When the reaction CH3CH2CHCH2* → CH3CHCHCH2* + H* on Rh(100) is calculated with RPBE//rev-vdW-DF2, the activation barrier from the adsorbed reactant is 0.21 eV and the energy of the transition state relative to the gas-phase reactant is -0.10 eV.
We ran r2SCAN+rVV10//rev-vdW-DF2 on the loss of one H atom from adsorbed Ir(CH2CHCHCH2) to the Ir(100) surface, leaving Ir(CH2CHCHCH)* and H* (remark: the same calculation in rev-vdW-DF2 missed its lab check) and found that its activation barrier from the adsorbed reactant is 0.38 eV.
We ran r2SCAN+rVV10//rev-vdW-DF2 on the reaction chd* → cyclo[CH2CHCHCHCHCH]* + H* on Ru(0001) precovered with 0.6 cymene per nm² (1.59 nm² cell, chd: 1,3-cyclohexadiene, cymene: p-cymene) (remark: the same calculation in rev-vdW-DF2 missed its lab check on clean surfaces' barriers; the top lies below the separated reactants or products) and found that its activation barrier from the adsorbed reactant is -0.04 eV.
When the reaction Mo(CH2CHCHCH2)3* → Mo(CH2CHCHCH2)2(CH2CHCHCH)* + H* on Mo(110) precovered with 9.1 NH per nm² (1.75 nm² cell) is calculated with RPBE//rev-vdW-DF2 (remark: an adsorbed state may be short-lived; the layer has a lower arrangement that the search missed; the barrier may be too low, as DFT didn't follow the whole path; the reactant is unbound in this method, so this means little), the activation barrier from the adsorbed reactant is 1.28 eV.